MgHfAsP (P2/m, No. 10)
functional: DFT-r2SCAN
E_form: -0.99 eV per atom

HfVWSi₆ (Fmm2, No. 42)
functional: DFT-PBEsol
E_form: -0.44 eV per atom

FePbF₆ (R3̄, No. 148)
functional: DFT (LDA)
remark: doubtful: it includes the strain energy of another functional's geometry
E_form: -2.25 eV per atom

ZrAuCd₂ (P4/mmm, No. 123)
functional: DFT-r2SCAN
E_form: -0.23 eV per atom

HfNiSi4 (R-3m)
functional: r²SCAN+rVV10
E_form: -0.36 eV per atom

ordered Mg₀.₅Cd₀.₅At₂ (I4₁/a, No. 88)
functional: rVV10
E_form: -0.77 eV per atom

ordered PbS₀.₅Se₀.₅ (I4₁/amd, No. 141)
functional: WC
E_form: -0.54 eV per atom

TiCuAg (I4mm)
functional: DFT-HSE06
E_form: 0.03 eV per atom